Calculated properties

Crystal & Symmetry & Theory & Remark & Conduction-band effective mass [m_e] \\
\hline
In4Al2PAs5 & P3m1 & TASK & - & 0.10 \\
Zn2OS & I-42d & BEEF-vdW & - & 0.15 \\
MgO₁₆W₄Zn₃ & P2 & r2SCAN meta-GGA & - & 1.50 \\
BeCd2Zn3Te6 & P3m1 & DFT (PBEsol) & - & 0.09 \\
Ba₅Se₄Te & Immm & r2SCAN meta-GGA & doubtful & 0.42 \\
C₂O₄Si & C2/c & rVV10 & doubtful & 3.08 \\
magnesium metasilicate & C2/m & r2SCAN meta-GGA & - & 0.44 \\
Cl₄H₂KRb & I422 & r2SCAN meta-GGA & - & 0.43 \\
Ba₃FInO₄ & I4/mcm & vdW-DF3-opt2 & - & 0.45 \\
AcAg2BS4 & I222 & TPSS & - & 0.57 \\
BaCuLaS₂Te & Cmcm & r2SCAN meta-GGA & - & 0.75 \\
AlAsSeSi & P3m1 & r2SCAN+D3(BJ) & - & 0.47 \\